Calculations on GaCa<sub>4</sub>Sb (space group No. 166) with LDA yield an atomic volume of 31 A^3/atom.
With PBEsol, we obtain for ordered Ge<sub>0.7</sub>Si<sub>0.3</sub> (space group No. 160) (ε<sub>biax</sub> = +3% in the (0001) plane) an atomic volume of 23 A^3/atom.